Calculated properties

[rev-vdW-DF2] reaction Rh(cod)(Cp)* → Rh(cyclo[CCH2CH2CHCHCH2CH2CH])(Cp)* + H* on Rh(211) precovered with 11.2 H per nm², 1.78 nm² cell, cod: 1,5-cyclooctadiene (remark: this method missed its lab check on clean surfaces' barriers; the barrier may be too high, as the path starts above the reactants' lowest state): apparent activation energy relative to the gas-phase reactant = -1.37 eV, coverage-induced shift of the transition-state energy from its clean-surface value, both relative to the gas phase = 1.45 eV
[HSE06] aluminum nitride, defect pair of Li at the Al position and Ge at the Al position (Li_Al–Ge_Al), lowest-energy structure taken separately for each charge (remark: not checked against measurements): ΔEf (q = 0) at a hydrostatic volume change ΔV/V0 = -1.5% = 68 meV, ΔEf (q = 0) at a hydrostatic volume change ΔV/V0 = +1.5% = -75 meV, E_form(ε_biax = -2%) − E_form(ε_biax = 0), (001) plane, q = 0 = 198 meV, E_form(ε_biax = +2%) − E_form(ε_biax = 0), (001) plane, q = 0 = -232 meV, change in defect formation energy at -1% strain under uniaxial stress along [100] for charge state 0, most favorable orientation = 35 meV, change in defect formation energy at +1% strain under uniaxial stress along [100] for charge state 0, most favorable orientation = -42 meV
[r²SCAN] cubic zirconium nitride (Fm-3m), vacancy-assisted Rh migration, substitutional on the Zr site, paired with V_Zr (remark: this method missed its lab check): Q at fixed vacancy concentration = 2.61 eV
[r²SCAN] cubic iron monoaluminide (Pm-3m), under uniaxial tension along [110], all other stress components relaxed (remark: a lower, probably false magnetic state was set aside; run without spin, though a magnetic state lies lower at the highest stress; past the first instability in r2SCAN): elastic strain energy per atom under a tensile strain of 22.5% = 392.4 meV per atom, elastic strain energy per atom under a tensile strain of 25% = 461.5 meV per atom, elastic strain energy per atom under a tensile strain of 27.5% = 531.3 meV per atom, elastic strain energy per atom under a tensile strain of 30% = 600.9 meV per atom, elastic strain energy per atom under a tensile strain of 32.5% = 669.3 meV per atom
[HSE06-D3(BJ)//r2SCAN+rVV10] α-AlF3(01-12) with an added AlF3 monomer, reaction Al* + 3 F* + 2 Hdmae(g) → AlF(dmae)2(g) + 2 HF(g) (dmae = 2-dimethylaminoethoxide) at the added Al atom (originally bonded to 5 F), A = 1.92 nm² per surface cell (remark: r2SCAN+rVV10 missed its lab check on which materials etch): overall reaction energy per atom removed = 2.20 eV
[r2SCAN+rVV10] clean zincblende ZnS(110), etch step XeF2(g) → F (on 1 Zn) + XeF (on 1 S) (XeF2 breaking its Xe-F bond), A = 1.22 nm² per surface cell: zero-point vibrational energy correction to the barrier from the adsorbed state = -0.02 eV, zero-point energy correction to the transition-state energy, relative to the separated reactants = 0.00 eV, ZPE correction to the adsorption energy before reaction = 0.01 eV, zero-point contribution to the reaction energy, referenced to the separated reactants and taken to the product = 0.01 eV
[HSE06] luzonite AlGa3As4 (P-43m), O interstitial (O_i), alloy with ordered site occupancies (remark: a lower state may be missing; a charge may not be stable; this method missed its lab check): (0/2-) CTL above the VBM = 1.44 eV, (0/2-) CTL below the CBM = 0.23 eV
[PBEsol on r2SCAN+rVV10 geometries] isolated slab with 6 metal-atom layers built from bulk ferroelectric Pca21 Hf0.5Zr0.5O2 in the (001) orientation, c-axis polar, Hf and Zr planes alternating, (1×2) cell, 2 OH⁻ adsorbed at the positive polar face and 2 H⁺ at the negative polar face, 1 Mg substituted for Hf and 1 O vacancy in each 53 Å² cell, dopants in the first cation layer of the negative polar face (remark: not checked against measurements; includes a lasting rearrangement of the host; sensitive to the arrangement of H): Δ[E_vac(+P face) − E_vac(−P face)] on doping = 0.06 eV
[r²SCAN] amorphous phase of In-Ga-Zn-O with 2:3:1 cation stoichiometry, O atom (bonded to 1 In, 1 Ga and 1 Zn; 3.57 Å from the defect) at interstitial H (charge +1; as a hydroxyl; nearest metals Ga at 2.5 Å, In at 2.6 Å, In at 2.6 Å, In at 2.8 Å and Zn at 3.2 Å) (remark: such values missed their lab check; a learned potential made the glass; includes a lasting rearrangement of the glass; the sign means little, as η is near 1): ¹⁷O NMR quadrupolar coupling parameter C_Q = -5.57 MHz, EFG asymmetry parameter η = 0.96
[DD-RSH-CAM] cubic InAl3As4 (indium aluminum arsenide) (P-43m), Si interstitial (Si_i), alloy with ordered site occupancies (remark: a charge may not be stable; a lower state may be missing; a further charge may be stable; this method missed its lab check): minimum stable charge state = -2 e
[r²SCAN] germanium, defect pair of substitutional N and substitutional In (N_Ge–In_Ge), at the experimental lattice parameters, charge state 0, C_3v symmetry: average N–Ge bond length (3 bonds of the defect N, 64-site supercell, single k-point) = 2.069 Å, net μ_spin = 0 Bohr magnetons
[TASK on r2SCAN+rVV10 geometries] (0001)-oriented wurtzite Al0.67Sc0.33N between short-circuited titanium-terminated TiN(111) electrodes, 8 cation planes, ordered zigzag-chain alloy, strained rock-salt TiN (film lattice), abrupt monodomain, Nb replacing the metal of the top electrode's first plane, P toward the top interface (remark: not checked against measurements; the electrode is strained by up to 5.6%): out-of-plane electric field Ez inside the film (negative if antiparallel to P) = 6.0 MV/cm
[RPBE//r2SCAN+rVV10] bare α-quartz SiO2(0001), closed by siloxane bridges, etch step (*O)3SiF + HCl(g) → (*O)2SiClF + *OH (HCl breaking the Si-O back bond; once the site has reacted with 1 HF), 1.44 nm² cell (remark: r2SCAN+rVV10 missed its lab check on barriers): activation energy from the adsorbed state = 1.44 eV, transition state energy ETS referenced to the free reactants = 1.49 eV, energy barrier for the reverse reaction = 0.41 eV, overall energy barrier (largest rise from any state to a later one) = 1.49 eV
[ωB97M-V/SMD//B3LYP-D4 with 12 explicit outer waters plus a DLPNO-CCSD(T) correction found without them] dissociation of [Ru(C3H3O4)(H2O)4]⁺ into [Ru(C3H2O4)(H2O)4] and H⁺ in aqueous solution, ligand, in any protonation state: malonate (remark: the same calculation in ωB97M-V/SMD missed its lab check; the method's mean absolute error on like measurements is 1.9 log units): pK_a at 25 °C = 1.1
[r2SCAN + T-matrix and Boltzmann transport] wurtzite ZnO (P63mc), Co on Zn's site, neutral, 3 unpaired electrons, 1e20 defects/cm³, averaged over directions (remark: this method missed its lab check; leaves out scattering by the defect's spin or reorientation; the change in the bonds probably reaches beyond the atoms calculated): κL reduction at 300 K = 0.85 %, 300 K thermal resistivity rise due to defects = 0.18 m K/kW
[r2SCAN with HSE06 band edges] HZO (P2_1), Pt at the Zr position (Pt_Zr), alloy with ordered site occupancies (remark: the carriers may be the host's own; a charge may not be stable; a further charge may be stable): most positive stable charge = 3 e
[LAK on r2SCAN geometries] 4H-SiC (P63mc) with Mn on 6.25% of the C sites (3.0×10²¹ cm⁻³), periodic array of neutral dopants, site beside 4 Si (hexagonal), at the undoped r2SCAN lattice, site symmetry m, no spin-orbit coupling (remark: not checked against measurements; another form is close in energy, and other methods may prefer it): supercell magnetic moment per dopant atom = 1 Bohr magnetons, magnetisation projected onto the Mn atom = 1.31 Bohr magnetons, magnetic moment on the ligands of Mn = -0.13 Bohr magnetons
[rev-vdW-DF2] the reaction AlH(CH3)2Cl* + RuCl(CO)3* → Al(CH3)2Cl* + RuHCl(CO)3* on Al/Ru-terminated RuAl(110) (remark: this method puts whole depositions too far uphill): reaction energy relative to isolated adsorbed species, without coadsorbate interactions = 0.03 eV
[r2SCAN on HSE06 geometries] α-alumina (R-3c), defect pair of Si at the Al position and Ge at the Al position (Si_Al–Ge_Al), charge +1, spin 1/2, about C1 symmetry, nucleus: Al with 6 O at 1.84 to 2.00 Å, 3.43 Å from the atom with the most spin (remark: this charge is never the stable one; the isotropic part lacks core polarization): isotropic component of the aluminum-27 hyperfine interaction = 7.55 MHz, ²⁷Al anisotropic hyperfine constant b (A∥ = a + 2b) = 0.94 MHz
[r2SCAN+rVV10] CaTiO3 perovskite (2 Nd_Ca + 1 Ca vacancy per 8 f.u.), lowest-energy configuration found, zero stress, space group Pmm2 (remark: not checked against measurements): average length of the bonds to calcium = 2.440 Å, shortest Ca bond length = 2.286 Å, effective number of nearest neighbors around Ca = 6.9, maximum Ca displacement from the ideal position = 0.41 Å, average length of the bonds to neodymium = 2.548 Å, shortest Nd bond length = 2.482 Å
[HSE06-D3//r2SCAN+rVV10] SF6 adsorbed on bare β-Si3N4(0001), coverage 0.67 per nm², reacted: split into SF2 (on N) and 4 × F (on Si), 4 S-F bonds opened (remark: not checked against measurements; the surface is metastable, as it has a lower form; other products may be lower): reaction energy for chemisorption from the gas, with reaction at the surface (negative = exothermic) = -13.33 eV
[LAK on r2SCAN geometries] SiGe (F-43m) with Mg on 1.56% of the Si sites (3.7×10²⁰ cm⁻³), ordered alloy, periodic array of neutral dopants, at the undoped r2SCAN lattice, no spin-orbit coupling (remark: not checked against measurements; its carriers are neither clearly free nor bound; the valence band edge is ill-defined): shift due to doping of the lowest-energy minority-spin level arising from the splitting of the valence band maximum (VBM) = -0.221 eV, spectral weight of the lowest-energy component of the split valence band maximum in the minority-spin channel = 48 %, doping-induced valence-band-edge shift ΔEv for the second-lowest split component (minority spin) = 0.332 eV, minority-spin spectral weight of the second-lowest VBM sublevel = 50 %
[LAK on r2SCAN geometries] amorphous Ga-Zn oxide (Ga:Zn = 2:1), Ga atom (bonded to 4 O; 3.62 Å from the defect) at an O vacancy (charge 0; the missing O was bonded to 2 Ga and 1 Zn; nearest metals Ga at 1.2 Å, Ga at 1.5 Å, Zn at 2.7 Å, Ga at 3.5 Å and Zn at 3.6 Å) (remark: such values missed their lab check; a learned potential made the glass; includes a lasting rearrangement of the glass): ⁷¹Ga quadrupolar coupling constant C_Q = -28.9 MHz
[r2SCAN+rVV10] alpha-As2Te3 (C2/m), Bi on Te's site, on the 4i site with 3 As neighbours at a mean 2.80 Å (remark: this charge state isn't settled): Bader charge on Bi for defect charge state q = +1 = 0.53 e, Bader charge on Bi for defect charge state q = -1 = 0.42 e
[ωB97X-D3(BJ)] RhCl3···H2O2 precursor complex on the gas-phase protolysis pathway to Rh(OOH)Cl2 + HCl, singlet state (remark: a ground state's spin is unsure): entropy minus the summed entropies of the isolated reactants, all at 1 bar and 298 K = -162.2 J/(mol K)
[r²SCAN] layered hexagonal (held flat) Al0.67Sc0.33N with P on 2.08% of the anion sites, stress-free, one quasi-random Al32Sc16PN47 cell (remark: not checked against measurements): unit-cell dimension a = 3.441 Å, c-axis lattice constant = 4.345 Å
[HSE06 on r2SCAN geometries] K interstitial in a-ZnSnO3, q = +1 e, Fermi level in mid-gap, arithmetic mean over the global-minimum sites of the cells (remark: not checked against measurements; a learned potential made the glass): solution energy with a gas-phase K atom as reference = -2.91 eV
[ωB97M-V/SMD//B3LYP-D4] aqueous-phase Hf–O bond scission in the cluster model Hf(OH)3–OZr(OH)3 of doped or mixed HfO2, etchant HF2⁻, plus 3 explicit H2O, etchant conc. 1 M, route beginning with attachment of the incoming group to the metal (remark: this method missed its lab check; the metal has fewer neighbors than in many solids, so may react far more easily than its film; the metal may hold too few waters; ωB97M-V's barriers on metals are below measured ones; forms with a further bridge, which can be much lower, were left out): log₁₀(k_TST/s⁻¹) per bond (25 °C, [etchant] = 1 M) = 3.2
[optB88-vdW//rev-vdW-DF2] CH3OH adsorbed on Mo(321) precovered with 1.2 PhEt per nm², 1.67 nm² cell, PhEt: ethylbenzene (remark: the same calculation in rev-vdW-DF2 missed its lab check on clean surfaces): adsorption energy (negative values indicate binding) = -0.95 eV
[PW6B95-D3(BJ)//ωB97X-D3(BJ)] the gas-phase abstraction Ir(EtCp)(CO)2 + NH2 → Ir(cyclo[C(CH2CH2)CHCHCHCH])(CO)2 + NH3 (remark: the same calculation in ωB97M-V missed its lab check on activation energies): enthalpy barrier at 298 K with respect to the free reactants on the doublet potential energy surface = 20.3 kJ/mol
[rev-vdW-DF2//r2SCAN+rVV10] fivefold site on the (100) surface of ScF3, reaction Sc* + F* + Hdmae(g) → Sc(dmae)* + HF(g) (dmae = 2-dimethylaminoethoxide) at a top Sc atom (originally bonded to 5 F), A = 1.62 nm² per surface cell (remark: not checked against measurements; includes a rearrangement of the surface): ligand uptake energy (negative = exothermic) = -0.62 eV
[optB86b-vdW] two-layer PtSSe on PtSe2 heterostructure in the AbC BaC stacking, with S-Pt-Se sequence from the bottom in the top layer, atomic planes listed from the bottom, A/B/C for anions, layers strained to share one in-plane unit cell (remark: not checked against measurements): electrostatic potential offset between vacuum plateaus (top minus bottom) = 362.2 mV, interlayer shear phonon frequency with the layers treated as rigid = 19.8 cm^-1, rigid-layer breathing mode frequency = 29.2 cm^-1